First-principles data

| crystal | symmetry | functional | result |
|---|---|---|---|
| LiHf₂ZrRu₂Ir₃Al₂Si | P3m1, No. 156 | r2SCAN meta-GGA | density 12.03 g/cm³; cohesive energy 6.44 eV/atom |
| Ba₄Zr₃TiO₁₂ | I4mm, No. 107 | HSE06 hybrid DFT | density 6.21 g/cm³; energy above competing phases 10 meV/atom |